Simulation summary

According to r2SCAN meta-GGA, zinc vanadium telluride (ZnV2Te4) [C2/m, #12] has a mean density of states in a window of roughly ±0.2 eV centred on EF of 0.242 states/eV per atom, a spin polarization near the Fermi level of 82.51 % and a max. atomic spin moment ms of 2.206 μ_B.
According to DFT-LDA, hafnium tantalum silicide (HfTaSi) [Ima2, #46] has a mean density of states in a window of roughly ±0.2 eV centred on EF of 0.545 states/eV per atom.
According to rev-vdW-DF2, RuRh2Zn intermetallic [P4/mmm, #123] has a mean density of states in a window of roughly ±0.2 eV centred on EF of 0.696 states/eV per atom and a Fermi-surface average of vF of 4.407 10⁵ m/s.
At the r2SCAN meta-GGA level, ScCo2In [Fm-3m] shows a mean density of states in a window of roughly ±0.2 eV centred on EF of 0.331 states/eV per atom and a Fermi-surface average of vF of 2.797 10⁵ m/s.
At the PBEsol+SOC level, NiAg [R-3m] shows a mean density of states in a window of roughly ±0.2 eV centred on EF of 1.145 states/eV per atom, a max. atomic spin moment ms of 0.550 μ_B and a largest orbital moment magnitude on any atom of 0.056 μ_B.
According to HSE06 hybrid DFT, ZnAl3 intermetallic [C2/m, #12] has a mean density of states in a window of roughly ±0.2 eV centred on EF of 0.321 states/eV per atom and a Fermi-surface average of vF of 13.48 10⁵ m/s.
At the optB86b-vdW level, TiIrAgCu [F-43m] shows a mean density of states in a window of roughly ±0.2 eV centred on EF of 0.669 states/eV per atom and a Fermi-surface average of vF of 3.918 10⁵ m/s.
At the BEEF-vdW level, ScIn3 intermetallic [Fm-3m, #225] shows a mean density of states in a window of roughly ±0.2 eV centred on EF of 0.835 states/eV per atom and a Fermi-surface average of vF of 5.686 10⁵ m/s.